Computed values

Task: estimate the mBJ result for orthorhombic ordered Sn0.25Si0.75O2 [Cmmm, No. 65].
Answer: computed largest gap near E_F 5.125 eV and computed E_LUMO − E_HOMO 5.125 eV

Task: estimate the GGA-PBEsol result for the β-copper(I) chloride (11-20) surface (slab thickness = 5.6 Å).
Answer: electron affinity 3.42 eV